PBE0-D3(BJ)/SMD//B3LYP-D4 with 12 explicit outer waters predicts that the reaction of [Bi(H2O)8]³⁺ with H3SiO4⁻ in water to give [Bi(H3SiO4)(H2O)7]²⁺ and H2O (ligand, in any protonation state: silicate) (remark: the same calculation in ωB97M-V/SMD missed its lab check; the method's mean absolute error on like measurements is 2.2 log units) has a log10 of the stability constant at 25 °C of 5.5.

HSE06 gives the Ti–vacancy complex (Ti_Si–Vac_C) in 4H-SiC (P6_3mc) (4H polytype, charge -1, spin 1/2, on the hexagonal site of C and the quasi-cubic site of Si, about Cs symmetry, nucleus: Si with 4 C at 1.85 to 1.89 Å, 3.12 Å from the atom with the most spin, mean of 2 alike) an atomic spin population (Voronoi partitioning) of 0.008 electrons, a s-orbital spin population in the atom's PAW sphere of 0.001 electrons and a Nd↑ − Nd↓ in the atom's PAW sphere of 0.002 electrons.

r²SCAN-D4//PBE0-D3(BJ) gives the gas-phase reaction RuF5 + NH3 → RuF4(NH2) + HF (remark: not checked against measurements) an enthalpy of reaction at 298 K of -52.1 kJ mol⁻¹.

r²SCAN+rVV10 gives layered hexagonal (held flat) AlN with In on 8.33% of the cation sites, with the dopants filling whole columns along c (stress-free, Al44In4N48 cell) (remark: the same calculation in HSE06 missed its lab check) a calculated bandgap energy (counting any defect levels) of 3.23 eV.

r2SCAN predicts that GaAs (F-43m) (in shear on (001) along [100], other stresses relaxed) has a volumetric strain at a shear strain of 35% of -1.7 %.

transition-state theory on r²SCAN-D4//PBE0-D3(BJ) gives the gas-phase reaction Ge(OEt)4 + HF → GeF(OEt)3 + EtOH (remark: not checked against measurements; the barrier from the reactants' complex may be much higher) a base-10 logarithm of the per-molecule reaction rate in s⁻¹ at 200 °C and p(co-reactant) = 100 Pa of 1.6, a base-10 logarithm of the per-molecule reaction rate in s⁻¹ at 300 °C and p(co-reactant) = 100 Pa of 1.9 and a base-10 logarithm of the per-molecule reaction rate in s⁻¹ at 400 °C and p(co-reactant) = 100 Pa of 2.0.

a mean-field microkinetic model on RPBE//rev-vdW-DF2 (worse than guessing on published processes) predicts that ruthenium thermal ALD on the Ru(10-15) surface by alternating Ru(DMBD)(CO)3 and NH3 pulses (doses: 10 Pa for 2 s then 100 Pa for 10 s, with 5 s purges, dmbd: 2,3-dimethylbutadiene) (remark: this model missed its lab check; every site acts as a step edge in the model; the model has no sink for the precursor's carbon, so any that stays limits growth; no growth of Ru, with solid C favoured; that may be false, as this functional puts deposition too far uphill; a gap in growth may be false, as a full layer can jam in the model) has a net Ru atom uptake per ALD cycle at 100 °C of 0.00 atoms/nm² and a net Ru atom uptake per ALD cycle at 200 °C of 0.00 atoms/nm².

HSE06 on r²SCAN geometries predicts that an O atom (bonded to 1 In, 1 Ga and 1 Zn; 3.97 Å from the defect) at interstitial H (charge +1; as a hydroxyl; nearest metals Zn at 2.2 Å, Ga at 2.4 Å, Zn at 2.4 Å, In at 2.6 Å and In at 2.8 Å) in In-Ga-Zn oxide (amorphous, 2:1:1 metal atomic ratio) (remark: such values missed their lab check; a learned potential made the glass) has a nuclear quadrupole coupling constant C_Q of ¹⁷O of 4.67 MHz.

r²SCAN+rVV10 gives a free-standing (010) film of 6 cation layers cut from monoclinic (P21/c) HfO2 (with 1 H2O taken up on each face per 26 Å² cell) (remark: not checked against measurements; sensitive to the arrangement of H) a mean bond distance from O to its 2 nearest-neighbor cations at the surface where the vacuum level is lower of 2.03 Å, an average QTAIM atomic charge of O coordinated to 2 cations at the surface with the lower vacuum level of -1.27 e, a mean bond distance from O to its 3 nearest-neighbor cations at the surface where the vacuum level is lower of 2.12 Å, an average QTAIM atomic charge of O coordinated to 3 cations at the surface with the lower vacuum level of -1.31 e, a ⟨d(OH–cation)⟩ for OH shared by 2 cations (lower-vacuum-level surface) of 2.15 Å and a ⟨q_Bader⟩ for OH coordinated by 2 cations on the lower-E_vac surface of -0.68 e.

B2GP-PLYP-D3(BJ)//ωB97X-D3(BJ) gives gaseous SiBrI3 (name: bromotriiodosilane) (remark: not checked against measurements) a first adiabatic ionization energy (cation relaxes to a rearranged structure) of 9.14 eV, a vertical electron affinity of 0.70 eV, an electron affinity (adiabatic) of 1.65 eV and a vertical detachment energy of the anion of 2.65 eV.

HSE06 ΔSCF on r²SCAN+rVV10 geometries gives a surface Zn atom (bonded to 2 O, and to N of the adsorbate; 0.2 Å above the adsorbate-free surface's top heavy atom) beside the adsorbed product of the step Hf(NMe2)4 → Hf(NMe2)3* + NMe2* on pristine (10-10)-oriented slab of wurtzite-phase ZnO (coverage 0.75 per nm²) (remark: its lab check passed, but had no case like this; the product may have lower forms) a Zn 2p3/2 relative binding energy (substrate line set to zero) of 0.31 eV.

r²SCAN-D4//PBE0-D3(BJ) predicts that the gas-phase reaction AsH2(NEt2) → AsH2 + NEt2 (remark: not checked against measurements) has an enthalpy of bond dissociation at 298 K of 192.6 kJ mol⁻¹.

r²SCAN with semicore states predicts that an O atom (bonded to 3 In at 2.08 to 2.11 Å) in amorphous In2O3 (defect-free, quenched sample 1) (remark: such values missed their lab check; a learned potential made the glass) has a nuclear quadrupole coupling constant C_Q of ¹⁷O of 4.51 MHz.

HSE06 predicts that Al-site Ru (Ru_Al) in 2H-AlN has a d_min(Ru–N), q = -1 of 2.10 Å, an off-centre displacement of the Ru atom at charge -1 of 0.23 Å, a d_min(Ru–N), q = -2 of 2.16 Å, an off-centre displacement of the Ru atom at charge -2 of 0.24 Å, a d_min(Ru–N), q = -3 of 2.05 Å and an off-centre displacement of the Ru atom at charge -3 of 0.54 Å.

r²SCAN+rVV10 predicts that the reaction C3H7Cl2Si* → C3H7* + Cl2Si* at a full inhibitor layer of trichloro(propyl)silane (bound by Si(nPr)Cl3 → SiC3H7Cl2* + Cl*; 2.0 per nm²) on pristine Cu(111) (1.48 nm² cell) (remark: an unconfirmed saddle) has a Bader charge of the reacting Cu atom at the transition state of 0.07 e, a Bader charge of the reacting Si atom at the transition state of 1.57 e and a Bader charge of the reacting C atom at the transition state of -0.26 e.

r2SCAN predicts that an O atom (bonded to 2 Ga and 1 Zn; 3.28 Å from the defect) at an O vacancy holding one H (charge -1; as H on metal; the missing O was bonded to 2 Ga and 1 Zn; nearest metals Ga at 1.2 Å, Ga at 1.8 Å, Zn at 2.5 Å, Ga at 3.3 Å and Ga at 3.3 Å) in amorphous Ga-Zn oxide (Ga:Zn = 5:1) (remark: such values missed their lab check; a learned potential made the glass; metals trap two of the electrons, and in HSE06 such forms are almost never as stable as charge +1) has a nuclear quadrupole coupling constant C_Q of ¹⁷O of 5.79 MHz and a quadrupolar asymmetry of 0.30.

HSE06 on r²SCAN+rVV10 geometries predicts that polar orthorhombic Hf0.5Zr0.5O2 (space group 29) with cation-site Mg at 3.12% and compensating O vacancies on 1.56% of the O sublattice ((001) film at 0% biaxial strain, one quasi-random Zr16Hf15MgO63 cell, uniform polarization reversal with oxygen crossing the cation planes, through Pbcm) (remark: not checked against measurements) has an activation barrier for ferroelectric switching of 173.3 meV per formula unit.

HSE06 on r²SCAN geometries predicts that an In atom (neighbours O at 2.10, 2.13, 2.17, 2.17, 2.48 and 2.50 Å; nearest metal Zn at 3.10 Å; 4.75 Å from the defect) at an O vacancy (charge +1; the missing O was bonded to 2 In and 1 Zn; nearest metals Zn at 1.7 Å, In at 2.1 Å, In at 2.1 Å, Zn at 2.9 Å and Zn at 3.2 Å) in amorphous In-Zn mixed oxide with a molar In-to-Zn ratio of 1:2 (remark: not checked against measurements; a learned potential made the glass; this method's Ga and In couplings were 30 to 70% too small in two measured radicals; the isotropic part lacks core polarization; this form is never the stable one in HSE06) has an a_iso(¹¹⁵In) of 86.6 MHz, an A_min(¹¹⁵In) (hyperfine principal value of smallest magnitude) of 84.1 MHz, a middle eigenvalue of the In-115 hyperfine matrix (ordered by magnitude) of 84.6 MHz and an A_max(¹¹⁵In) (hyperfine principal value of largest magnitude) of 91.1 MHz.

RPBE//rev-vdW-DF2 predicts that the surface reaction SiH3SiHSiH3_ads → SiH3SiH_ads + SiH3_ads at the Co/Si-terminated (100) surface of CoSi has a forward activation barrier from the adsorbed reactant of 0.99 eV.

PBEsol predicts that vacancy-mediated Te diffusion on the Si sublattice in diamond cubic Si (Fd-3m) (path: the lowest for long-range travel, charge 0) (remark: a change of spin could lower the barrier; the same calculation in r2SCAN missed its lab check) has a migration volume (positive if pressure raises the barrier) of -8.0 Å3, a lowest slope of migration energy vs. tensile biaxial strain in the (001) plane among hop orientations of 22 meV/%, a maximum ∂Em/∂ε_biax over orientations, (001) plane, tensile strain positive of 122 meV/%, a smallest signed change in migration barrier per unit tensile strain over all orientations, uniaxial stress along [110] of -26 meV/% and a highest change in migration barrier per unit tensile strain over all orientations, uniaxial stress along [110] of 75 meV/%.

ωB97M-V//r²SCAN+rVV10 gives AlMe3 adsorbed on GaN(10-10), with one F on each top Ga and one H on each top N (coverage 1.01 per nm², intact) (remark: not checked against measurements; at best metastable, as a reacted form is lower in r2SCAN+rVV10) an adsorption energy referenced to half a gas-phase Al2Me6 dimer of -0.65 eV.

HSE06-D3(BJ)//r²SCAN+rVV10 predicts that the etch step (*O)2Si(OH)2 + H2O(g) + NH3(g) → (*O)Si(OH)3 + *OH + NH3(g) (H2O breaking the Si-O back bond, with NH3 as the proton's relay; once the site has reacted with 1 H2O) on amorphous SiO2 with a surface OH density of 4.1 nm⁻² (at the Si that starts bonded to O at 1.61, O at 1.63, O at 1.63 and O at 1.63 Å, whose 1.63 Å bond breaks, 1.45 nm² cell) (remark: r2SCAN+rVV10 missed its lab check on barriers; a higher saddle may lie on the way; one patch of a glass that a learned potential made; one site of one small amorphous model; the surface is metastable, as it has a lower form) has an activation energy from the adsorbed state of 1.23 eV, a barrier height relative to the separated reactants of -0.36 eV, an activation barrier in the backward direction from an intermediate of 0.49 eV and an overall activation energy (maximum energy rise from any state to any later state, desorption included) of 1.43 eV.

ωB97M-V/C-PCM//B3LYP-D4 predicts that the aqueous cleavage of the Si-N bond of Si(SiH3)(NH2)2-NHSiH3 (a cluster model of silicon-rich nitride) by HF with H3O⁺ (3 further explicit waters, etchant at 1 mol/L, its parts already together, an alternative to the lowest path found, associative path) (remark: this method missed its lab check; ωB97M-V's Si-N barriers are far below those from measured etch rates) has a Gibbs free energy of activation ΔG‡ at 25 °C for the greatest climb from the reactants or any previously reached minimum of 42.3 kJ mol⁻¹.

optB88-vdW//rev-vdW-DF2 predicts that the reaction SiBr3I* → SiBr3* + I* on Si-terminated C49-TiSi2(021) (axes a < c < b) (remark: the same calculation in rev-vdW-DF2 missed its lab check) has a forward activation barrier from the adsorbed reactant of 0.01 eV and a TS energy vs. gas-phase reactant of -0.69 eV.